According to PBEsol, Sn7Ni2Ca3 (Cmmm) has a formation energy of -0.5 eV/atom.
According to r2SCAN+U, Ni7P6O24 (P-1) has a formation energy of -1.9 eV/atom.
According to r2SCAN+rVV10, HgAu2SnTeS3 (Cm) has a formation energy of -0.1 eV/atom.
According to r2SCAN+rVV10, Tl2Hg3S4 (C2/c) has a formation energy of -0.3 eV/atom.
According to r²SCAN, Pd3Te2 (R32) has a formation energy of -0.4 eV/atom.
According to r2SCAN+rVV10, Bi4La5Te (Immm) has a formation energy of -1.4 eV/atom.
In experiments on SnWO4 (phase not stated), the formation enthalpy is -1163 kJ/mol (298 K). According to HSE06, α-tin tungstate has a formation energy of -1.8 eV/atom.
According to r²SCAN, ScNb2O6 (P21/c) has a formation energy of -3.1 eV/atom.
At the r²SCAN level, FeSn4 (P4/mmm) (no spin) shows a formation energy of 0.2 eV/atom.
At the r²SCAN level, PtCd (P4/mmm) shows a formation energy of -0.4 eV/atom.
At the r²SCAN level, IrFe8 (R-3) shows a formation energy of -0.1 eV/atom.
According to r²SCAN, Ag4HfTe4 (I-42m) has a formation energy of -0.4 eV/atom.
At the HSE06 level, barium polonide (Fm-3m) shows a formation energy of -1.8 eV/atom.
According to r²SCAN, zinc diselenide (P-421m) has a formation energy of -0.5 eV/atom.
When LaN (Fm-3m) is measured, the formation enthalpy is -301.7 kJ/mol (298 K). According to r²SCAN, rock-salt LaN (Fm-3m) has a formation energy of -1.5 eV/atom.
At the PBEsol level, Pt6SrAs2 (Pa-3) shows a formation energy of -0.5 eV/atom.